Compound; Case; Functional; Remark; Defect level (+1/0) above EV of a-InGa3Zn2O8 [eV]
interstitial O near the interface of amorphous Al2O3 on amorphous InGa3Zn2O8; 2.2 Å into the amorphous InGa3Zn2O8 from interface 1, bonded to 1 Al + 1 In + 1 Zn at charge +2, bonded to 2 Al + 1 Ga + 1 Zn at charge -2; r²SCAN; "one site in one model; a metastable level in HSE06; the glass itself may hold the carrier; includes a wider rearrangement of the stack; the defect moves or rebonds away from this site; not converged with the cell's size; the same calculation in HSE06 missed its lab check"; 0.48
carbon on the oxygen site with added hydrogen near the interface of a-HfO2 on a-InGa3Zn2O8; within non-crystalline InGa3Zn2O8, 6.8 Å from interface no. 2; HSE06; "one site in one model; one charge is only metastable; the glass itself may hold the carrier; includes a wider rearrangement of the stack; this method missed its lab check"; 3.46